compound, theory, valence band offset ΔEv (positive if lower in the substrate) [eV], conduction band offset ΔEc (positive if lower in the substrate) [eV]
hexagonal WSe2 (0001) deposited on tetragonal CaO2 (001), r2SCAN+rVV10 with HSE06 band edges, 1.65, -2.04
"Fm-3m BaTe(100) on I4/mmm Ba4As2O(001), fit 2", r2SCAN+rVV10 with HSE06 band edges, -0.885, 0.0258
"Fm-3m NaBr(100) on Fdd2 Ba3P4(010), fit 3", r2SCAN+rVV10 with HSE06 band edges, -3.24, 1.03
hexagonal Si3N4 (0001) deposited on cubic GaP (111)B, r2SCAN+rVV10 with HSE06 band edges, -1.08, 2.50
4H-CdBr2 (0001) [4H polytype] deposited on orthorhombic Pb3O4 (110), r2SCAN+rVV10 with HSE06 band edges, -2.22, -0.0712
I41/amd TaBO4(100) on Imma Zn2SnO4(101) [spinel (111)], r2SCAN+rVV10 with HSE06 band edges, -1.70, 0.775
trigonal SiO2 (01-11) deposited on sillenite-type Bi12SiO20 (100), r2SCAN+rVV10 with HSE06 band edges, -1.81, 2.68
Pm-3m KMgF3(100) on I4/mmm La2O2Te(102), r2SCAN+rVV10 with HSE06 band edges, -5.70, 1.48
tetragonal ZnGeP2 (110) deposited on monoclinic Cu2SiS3 (010), r2SCAN+rVV10 with HSE06 band edges, 0.0780, -0.561
tetragonal LaOF (101) deposited on hexagonal MoS2 (0001), r2SCAN+rVV10 with HSE06 band edges, -0.932, 4.02
orthorhombic SnS (100) deposited on orthorhombic TlF (100), r2SCAN+rVV10 with HSE06 band edges, 1.52, -0.742
B3 BeTe (110) deposited on tetragonal AlInP2 (112) [zincblende (110)], r2SCAN+rVV10 with HSE06 band edges, 0.418, 0.614